DFT results

[B3LYP-D4/C-PCM] second intermediate in the aqueous cleavage of the Ge-Si bond of Ge(OH)2-Si on an edge of a ten-atom cage cut from silicon and capped with H, as on a (100) face, with Si elsewhere (a cluster model of SiGe) by F⁻, 3 further explicit waters, etchant at 1 mol/L, associative path; at this point: with the bond broken and a new group on the center: d(Ge–Si) for the bond to the leaving group = 4.238 angstrom, Ge–F distance to the incoming group = 1.796 angstrom, ∠(new ligand–central atom–leaving group) = 142 deg
[B3LYP-D4/C-PCM] initial TS of Ge–Si bond oxidation in Ge(SiH₃)₃–SiH₃ (SiGe cluster model) by ClO⁻ in aqueous solution, 3 further explicit waters, etchant at 1 mol/L, multistep oxidation; at this point: Si-O forms: d(Ge–Si) for the bond to the leaving group = 2.411 angstrom, imaginary-mode frequency νi (magnitude) = 52 1/cm
[B3LYP-D4/C-PCM] the first intermediate in the aqueous oxidation of the Ge-Si bond of GeH2F-SiH3 (a cluster model of SiGe) by HO2⁻, 3 further explicit waters, etchant at 1 mol/L, multistep oxidation; at this point: adduct: d(Ge–Si) for the bond to the leaving group = 2.389 angstrom, Ge–O distance to the incoming group = 2.300 angstrom, ∠(new ligand–central atom–leaving group) = 85 deg
[B3LYP-D4/C-PCM] transition state 1 of aqueous Ge-Si bond cleavage in Ge(OH)₃-SiH₃, modelling SiGe, by HF₂⁻ as the attacking anion with NH₄⁺ as the cation, 3 further explicit waters, etchant at 1 mol/L, its parts already together, associative path; at this point: Ge-F forms: d(Ge–Si) for the bond to the leaving group = 2.379 angstrom, imaginary-mode frequency νi (magnitude) = 37 1/cm, Ge···F distance for the bond being formed = 2.344 angstrom, angle between the forming bond and the leaving-group bond = 73 deg